{"compound": "SrAgCu2", "space_group": "R3m, #160", "method": "PET-MAD-S 1.6 (machine-learned potential)", "lowest ω_opt(Γ) (< 0 if imaginary) [cm^-1]": 78.25}
{"compound": "SrRhAs", "space_group": "P213, #198", "method": "MACE-MPA-0 (machine-learned potential)", "lowest ω_opt(Γ) (< 0 if imaginary) [cm^-1]": 41.54}
{"compound": "ZrTi6Sb6", "space_group": "P6/mmm", "method": "DFT (PBEsol)", "lowest ω_opt(Γ) (< 0 if imaginary) [cm^-1]": 81.37}
{"compound": "Sr3AgIn", "space_group": "Cmcm", "method": "PET-MAD-S 1.6 (machine-learned potential)", "lowest ω_opt(Γ) (< 0 if imaginary) [cm^-1]": 33.98}
{"compound": "Ru2IrCuAl2", "space_group": "P4/mmm, #123", "method": "DFT (PBEsol)", "lowest ω_opt(Γ) (< 0 if imaginary) [cm^-1]": 107.6}
{"compound": "Ba2YS3", "space_group": "P-3m1, #164", "method": "DFT (PBEsol)", "lowest ω_opt(Γ) (< 0 if imaginary) [cm^-1]": 78.20}
{"compound": "CaZrO3", "space_group": "R-3", "method": "SevenNet-0 (machine-learned potential)", "lowest ω_opt(Γ) (< 0 if imaginary) [cm^-1]": 142.3}
{"compound": "CdHg2Se2Te", "space_group": "Cmc21, #36", "method": "DFT (PBEsol)", "lowest ω_opt(Γ) (< 0 if imaginary) [cm^-1]": 20.62}
{"compound": "TaRh", "space_group": "P2/m", "method": "DFT (PBEsol)", "lowest ω_opt(Γ) (< 0 if imaginary) [cm^-1]": 55.66}
{"compound": "Sc6S5", "space_group": "C2/m", "method": "PET-OMAD-S (machine-learned potential)", "lowest ω_opt(Γ) (< 0 if imaginary) [cm^-1]": 130.2}
{"compound": "Cu3BiS4", "space_group": "Pmn21, #31", "method": "DFT (PBEsol)", "lowest ω_opt(Γ) (< 0 if imaginary) [cm^-1]": 28.51}
{"compound": "Sr2Pt2Sn", "space_group": "C2/c, #15", "method": "SevenNet-l3i5 (machine-learned potential)", "lowest ω_opt(Γ) (< 0 if imaginary) [cm^-1]": 50.15}
{"compound": "Co2Cu3Al2", "space_group": "R3m, #160", "method": "SevenNet-l3i5 (machine-learned potential)", "lowest ω_opt(Γ) (< 0 if imaginary) [cm^-1]": 59.64}
{"compound": "CsRbIn2O2", "space_group": "Cm, #8", "method": "DFT (LDA)", "lowest ω_opt(Γ) (< 0 if imaginary) [cm^-1]": 55.91}
{"compound": "Mn5ZnGa2", "space_group": "I4/mmm, #139", "method": "DFT (r2SCAN)", "remark": "doubtful", "lowest ω_opt(Γ) (< 0 if imaginary) [cm^-1]": 123.1}
{"compound": "HfTi2VSe8", "space_group": "P2/m", "method": "rVV10", "lowest ω_opt(Γ) (< 0 if imaginary) [cm^-1]": 68.87}